Crystal & Symmetry & System & Method & Result \\
\hline
Ti$_3$Pd$_5$ & P4/mmm & +3% biaxial strain in the (001) plane, other dimensions held & HISS & near-Fermi-level density of states (DOS, window half-width ≈ 0.2 eV) 0.400 states/eV per atom; energy difference ΔE with respect to the unstrained lattice 32.07 meV atom⁻¹; mean in-plane normal stress in the tension-positive convention 10.49 GPa \\
TiNiIn5 & P4/mmm & - & HSE12 & near-Fermi-level density of states (DOS, window half-width ≈ 0.2 eV) 0.360 states/eV per atom \\
PtLiAgSb & F-43m & on the lattice of PtPdAgSb & r2SCAN & near-Fermi-level density of states (DOS, window half-width ≈ 0.2 eV) 0.281 states/eV per atom; mean carrier speed at the Fermi energy 8.736 10⁵ m/s \\
MnFe2Si & Fm-3m & -1.6% biaxial strain in the (110) plane & PBEsol & near-Fermi-level density of states (DOS, window half-width ≈ 0.2 eV) 0.967 states/eV per atom; mean carrier speed at the Fermi energy 1.351 10⁵ m/s; spin polarization near E$_F$ 97.91 %; largest on-site spin moment 2.357 Bohr magnetons; energy difference ΔE with respect to the unstrained lattice 8.637 meV atom⁻¹; mean in-plane normal stress in the tension-positive convention -8.703 GPa \\
Ti$_2$TaMo$_3$ & P3m1 & - & LDA & near-Fermi-level density of states (DOS, window half-width ≈ 0.2 eV) 1.176 states/eV per atom \\
Nb$_2$CuCS$_2$ & P3m1 & - & TM & near-Fermi-level density of states (DOS, window half-width ≈ 0.2 eV) 0.276 states/eV per atom \\
Ta3Ga & Pmmn & - & r2SCAN+SOC & near-Fermi-level density of states (DOS, window half-width ≈ 0.2 eV) 0.767 states/eV per atom \\
C49 hafnium digermanide & - & +2% uniaxial strain along [001] & mTASK & near-Fermi-level density of states (DOS, window half-width ≈ 0.2 eV) 0.225 states/eV per atom \\
ZrAuCuAl & F-43m & - & LDA & near-Fermi-level density of states (DOS, window half-width ≈ 0.2 eV) 0.343 states/eV per atom; mean carrier speed at the Fermi energy 6.499 10⁵ m/s \\
Ti4CoPd & P4/mmm & - & PBEsol & near-Fermi-level density of states (DOS, window half-width ≈ 0.2 eV) 0.770 states/eV per atom; spin polarization near E$_F$ 2.15 %; largest on-site spin moment 0.512 Bohr magnetons \\
Co$_2$HfSi$_2$ & I4/mmm & +3% biaxial strain in the (100) plane, other dimensions held & BLYP & near-Fermi-level density of states (DOS, window half-width ≈ 0.2 eV) 0.626 states/eV per atom; energy difference ΔE with respect to the unstrained lattice 28.29 meV atom⁻¹; mean in-plane normal stress in the tension-positive convention 10.17 GPa \\
SnSi4C & Imm2 & at 12 GPa & r2SCAN+SOC & near-Fermi-level density of states (DOS, window half-width ≈ 0.2 eV) 0.206 states/eV per atom \\
Sc$_2$PBi & P6$_3$/mmc & at 1 GPa & vdW-DF3-opt1 & near-Fermi-level density of states (DOS, window half-width ≈ 0.2 eV) 0.621 states/eV per atom \\
Pb$_2$Fe$_2$OS$_2$F$_2$ & I4/mmm & - & AM05 & near-Fermi-level density of states (DOS, window half-width ≈ 0.2 eV) 0.466 states/eV per atom; spin polarization near E$_F$ -55.72 %; largest on-site spin moment 3.349 Bohr magnetons \\
La2NiSi3 & Pmm2 & - & WC & near-Fermi-level density of states (DOS, window half-width ≈ 0.2 eV) 0.461 states/eV per atom \\
MgY$_3$O & Pmmm & - & HSE06 & near-Fermi-level density of states (DOS, window half-width ≈ 0.2 eV) 0.543 states/eV per atom; Voigt–Reuss–Hill shear modulus 37.42 GPa; polycrystalline Young's modulus (Hill) 93.24 GPa; ν (Hill average) 0.246; longitudinal sound velocity v$_l$ (polycrystalline) 5.050 km/s; polycrystalline transverse sound velocity 2.932 km/s \\